{"compound": "methylated amorphous SiO2 (a model of SiOCH), with 2.8 Si-CH3 and 1.4 OH per nm²", "system": "TiBr4 adsorbed, 1.45 nm² cell", "method": "r2SCAN+rVV10", "remark": "one patch of a glass that a learned potential made; the slab may have a lower form", "Δμ per cell on adsorption (positive for positive end outward) [e Å]": -0.33, "ΔZPE for adsorption [eV]": 0.03, "harmonic adsorption entropy at 250 °C and 1 bar [J/(mol K)]": -184}